Calculated properties

Formula, System, Theory, Remark, Reactive adsorption energy from the gas (negative if exothermic) [eV]
"EtOH adsorbed on hydroxylated tetragonal SrTiO3(001), SrO-ended, with 3.3 OH that bridge two Sr and 3.3 lattice OH per nm²", "coverage 0.83 per nm², reacted: split into C2H5O (on Sr) and H (on O), 1 O-H bond opened", rev-vdW-DF2//r2SCAN+rVV10, "not checked against measurements; the real surface's reconstruction is left out; the surface is metastable, as it has a lower form; other products may be lower", -1.07